First-principles data

Compound & Space group & Functional & Width of the energy range where the principal components of Re ε differ in sign [eV] & ⟨ε$_{2}$^inter⟩ (800–2500 nm) \\
\hline
Co$_{6}$AlSi & P4/mmm & r²SCAN & 0.00 & 20 \\
Pr$_{2}$Co$_{2}$Al & C2/c & r²SCAN & 0.00 & 46 \\
Zn$_{5}$Al & P4/mmm & r²SCAN & 0.00 & 67 \\
Mg$_{2}$In$_{3}$Ga & Pmm2 & r²SCAN & 0.00 & 49 \\